Simulation summary

Compound; Symmetry; Method; Result; lab value
PdPtF6; R-3; r2SCAN shifted to the HSE06 gap; "refractive index for 589 nm light polarised normal to the c axis 1.95; index of refraction along c at a wavelength of 589 nm 2.01"; -
LaIn2GaBr6; R3, rhombohedral; r2SCAN+rVV10 shifted to the HSE06 gap; "refractive index for 589 nm light polarised normal to the c axis 2.21; index of refraction along c at a wavelength of 589 nm 2.15"; -
trimagnesium diborate; R-3c, rhombohedral; r2SCAN shifted to the HSE06 gap; "refractive index for 589 nm light polarised normal to the c axis 1.70; index of refraction along c at a wavelength of 589 nm 1.63"; "Mg3(BO3)2 (kotoite): refractive index 1.653 (at 589 nm, single value for biaxial crystal); Mg3(BO3)2 (kotoite): refractive index 1.653 (at 589 nm, single tabulated index)"
Cd(NH3)2I2; C2/m, monoclinic; r2SCAN+rVV10 shifted to the HSE06 gap; "refractive index at 589 nm for light polarized at 7° to a 1.87; b-axis refractive index at 589 nm 1.98; refractive index at 589 nm nearly normal to the ab plane 1.99"; -
NaH5P2O6; Cc; r2SCAN shifted to the HSE06 gap; "refractive index at 589 nm for light polarized at 3° to a 1.55; b-axis refractive index at 589 nm 1.55; refractive index at 589 nm nearly normal to the ab plane 1.56"; -
KAgPo; P4/nmm, tetragonal; r2SCAN+rVV10 shifted to the HSE06 gap; "refractive index for 589 nm light polarised normal to the c axis 3.02; index of refraction along c at a wavelength of 589 nm 2.99"; -
Fr2PdSe2; Immm; r2SCAN+rVV10 shifted to the HSE06 gap; "refractive index n_a at 589 nm 3.25; b-axis refractive index at 589 nm 2.64; index of refraction along c at a wavelength of 589 nm 2.25"; -
Na2TlSbCl6; R3; r2SCAN shifted to the HSE06 gap + SOC; "refractive index for 589 nm light polarised normal to the c axis 2.02; index of refraction along c at a wavelength of 589 nm 2.00"; -
BiScNpO6; P-31c, trigonal; r2SCAN shifted to the HSE06 gap; "refractive index for 589 nm light polarised normal to the c axis 2.45; index of refraction along c at a wavelength of 589 nm 2.35"; -
Pm3TmS6; R-3, rhombohedral; r2SCAN+rVV10 shifted to the HSE06 gap; "refractive index for 589 nm light polarised normal to the c axis 2.48; index of refraction along c at a wavelength of 589 nm 2.44"; -
LiMnF4; P21/c, monoclinic; r2SCAN+U shifted to the HSE06 gap; "refractive index at 589 nm nearly normal to the ab plane 1.56; b-axis refractive index at 589 nm 1.59; refractive index at 589 nm for light polarized at 8° to a 1.62"; -
alpha-chromium(III) oxyhydroxide; R3m, rhombohedral; r2SCAN+U+rVV10 shifted to the HSE06 gap; "refractive index for 589 nm light polarised normal to the c axis 2.03; index of refraction along c at a wavelength of 589 nm 1.97"; CrO(OH) (phase not stated): refractive index 2.155 (at 589 nm, in the basal plane), refractive index 1.975 (at 589 nm, along c)
TlCeVCl6; P-31c; r2SCAN+U+rVV10 shifted to the HSE06 gap; "refractive index for 589 nm light polarised normal to the c axis 1.75; index of refraction along c at a wavelength of 589 nm 1.72"; -
ThPoO; P4/nmm; r2SCAN+rVV10 shifted to the HSE06 gap; "refractive index for 589 nm light polarised normal to the c axis 3.60; index of refraction along c at a wavelength of 589 nm 3.19"; -
Mn6O7F5; Cm, monoclinic; r2SCAN+U shifted to the HSE06 gap; "refractive index n for 589 nm light polarised at 27° to the c axis 1.96; refractive index at 589 nm for light polarized at 55° to a 2.26; RI (λ = 589 nm, close to the ac-plane normal) 2.37"; -
Zr2N2Se; P63/mmc, hexagonal; r2SCAN shifted to the HSE06 gap; "refractive index for 589 nm light polarised normal to the c axis 3.11; index of refraction along c at a wavelength of 589 nm 3.20"; -
Cd2ZnTe2Se; Cmc21, orthorhombic; r2SCAN+rVV10 shifted to the HSE06 gap; "refractive index n_a at 589 nm 2.94; b-axis refractive index at 589 nm 2.92; index of refraction along c at a wavelength of 589 nm 2.95"; -
Li2SrPbO4; I-42m, tetragonal; r2SCAN shifted to the HSE06 gap; "refractive index for 589 nm light polarised normal to the c axis 2.08; index of refraction along c at a wavelength of 589 nm 2.10"; -
YbCoO3; Pnma; r2SCAN+U shifted to the HSE06 gap; "refractive index n_a at 589 nm 2.37; b-axis refractive index at 589 nm 2.39; index of refraction along c at a wavelength of 589 nm 2.34"; -
zirconium(IV) selenide; P21/m, monoclinic; r2SCAN shifted to the HSE06 gap; "refractive index n for 589 nm light polarised at 12° to the c axis 3.82; b-axis refractive index at 589 nm 4.31; refractive index at 589 nm for light polarized at 30° to a 4.75"; -
GeSF2; Pnna, orthorhombic; r2SCAN+rVV10 shifted to the HSE06 gap; "refractive index n_a at 589 nm 1.90; b-axis refractive index at 589 nm 1.85; index of refraction along c at a wavelength of 589 nm 1.75"; -
UO2Cl; Cmcm; r2SCAN+rVV10 shifted to the HSE06 gap; "refractive index n_a at 589 nm 2.07; b-axis refractive index at 589 nm 2.02; index of refraction along c at a wavelength of 589 nm 2.18"; -
CsDyZnS3; Cmcm; r2SCAN+rVV10 shifted to the HSE06 gap; "refractive index n_a at 589 nm 2.29; b-axis refractive index at 589 nm 2.18; index of refraction along c at a wavelength of 589 nm 2.29"; -
C9H9NNaO7PS; P-1, triclinic; r2SCAN+rVV10 shifted to the HSE06 gap; "refractive index for 589 nm light polarised at an angle of 47° to the b-axis 1.59; refractive index n for 589 nm light polarised at 35° to the c axis 1.89; refractive index at 589 nm for light polarized at 33° to a 2.00"; -
BiAlGeO5; C2/c, monoclinic; r2SCAN shifted to the HSE06 gap + SOC; "refractive index at 589 nm for light polarized at 21° to a 2.13; refractive index n for 589 nm light polarised at 44° to the c axis 2.19; b-axis refractive index at 589 nm 2.19"; -
lead(II) hexacyanoferrate(II); P-3, trigonal; r2SCAN+rVV10 shifted to the HSE06 gap; "refractive index for 589 nm light polarised normal to the c axis 2.09; index of refraction along c at a wavelength of 589 nm 1.99"; -
MgCdO2; R-3m, rhombohedral; r2SCAN shifted to the HSE06 gap; "refractive index for 589 nm light polarised normal to the c axis 2.01; index of refraction along c at a wavelength of 589 nm 2.09"; -
MgZnS2; Pna21, orthorhombic; r2SCAN shifted to the HSE06 gap; "refractive index n_a at 589 nm 2.18; b-axis refractive index at 589 nm 2.18; index of refraction along c at a wavelength of 589 nm 2.20"; -
C16H40CuN14; I4/m, tetragonal; r2SCAN+rVV10 shifted to the HSE06 gap; "refractive index for 589 nm light polarised normal to the c axis 1.80; index of refraction along c at a wavelength of 589 nm 1.51"; -
Na3Sc2AlSe6; C2/m, monoclinic; r2SCAN shifted to the HSE06 gap; "n(589 nm, E ⊥ ab) 2.48; b-axis refractive index at 589 nm 2.80; refractive index n_a at 589 nm 2.80"; -
TlDyS2; R-3m, rhombohedral; r2SCAN+rVV10 shifted to the HSE06 gap; "refractive index for 589 nm light polarised normal to the c axis 2.73; index of refraction along c at a wavelength of 589 nm 2.83"; -
Rb2TeCl2F4; I4/mmm, tetragonal; r2SCAN+rVV10 shifted to the HSE06 gap; "refractive index for 589 nm light polarised normal to the c axis 1.58; index of refraction along c at a wavelength of 589 nm 1.99"; -